Calculated properties

Formula  Space group  Case  Theory  Remark  Result
HfO2  Pca21  C on O's site next to a vacancy of O, charge +3, spin 1/2, on the O site with 3 Hf at a mean 2.10 Å and the O site with 4 Hf at a mean 2.18 Å, about C1 symmetry, nucleus: Hf with 5 O at 2.05 to 2.13 Å and 1 C at 2.20 Å, 2.2 Å from the atom with the most spin  DD-PBE0 on HSE06 geometries  the electron may be partly the host's own  atomic spin population (Voronoi partitioning) 0.058 electrons
3C-SiC  F-43m  Pt on Si's site, 3C polytype, charge +1, spin 1/2, about C1 symmetry, nucleus: C with 3 Si at 1.86 to 1.91 Å and 1 Pt at 2.02 Å, 2.02 Å from the atom with the most spin  r²SCAN on HSE06 geometries  -  atomic spin population (Voronoi partitioning) 0.113 electrons
tetragonal HfSiO4  I41/amd  H_i–La_Hf, charge +1, spin 1/2, about C1 symmetry, nucleus: Si with 4 O at 1.61 to 1.66 Å, 2.83 Å from the atom with the most spin  r²SCAN on HSE06 geometries  the defect's images may have set the spin's place  atomic spin population (Voronoi partitioning) -0.004 electrons
ordered Hf0.5Zr0.5O2  Pc  H_i–Sc_Hf, polar orthorhombic phase, Hf and Zr in alternate (001) planes, charge +1, spin 1/2, about C1 symmetry, nucleus: Sc with 7 O at 2.05 to 2.32 Å and 1 H at 2.28 Å, part of the defect, 2.15 Å from the atom with the most spin  HSE06  -  atomic spin population (Voronoi partitioning) -0.011 electrons; s-projected spin magnetization within the atom's PAW sphere -0.002 electrons; site-projected net spin of p character (PAW sphere) -0.002 electrons; d-orbital spin population in the atom's PAW sphere -0.012 electrons
wurtzite GaN  P63mc  Vac_Ga–Be_Ga, charge -2, spin 1, about C1 symmetry, nucleus: Ga with 4 N at 1.92 to 1.97 Å, 1.92 Å from the atom with the most spin  PBEsol on HSE06 geometries  -  atomic spin population (Voronoi partitioning) -0.001 electrons
monoclinic ZrO2  P21/c  Sr_Zr–Cl_O, charge -2, spin 1/2, on the O site with 3 Zr at a mean 2.09 Å, about C1 symmetry, nucleus: Cl with 2 Zr at 2.45 to 2.49 Å, 2 O at 2.60 to 2.68 Å and 1 Sr at 2.74 Å, part of the defect, 2.49 Å from the atom with the most spin  r²SCAN on HSE06 geometries  -  atomic spin population (Voronoi partitioning) 0.013 electrons
diamond cubic Si  -  Vac_Si–Bi_Si, charge 0, spin 1/2, about Cs symmetry, nucleus: Si with 3 Si at 2.34 to 2.35 Å and 1 Bi at 2.71 Å, 4.57 Å from the atom with the most spin  DD-PBE0 on HSE06 geometries  the ground state is unsure; may be spin-contaminated  atomic spin population (Voronoi partitioning) -0.060 electrons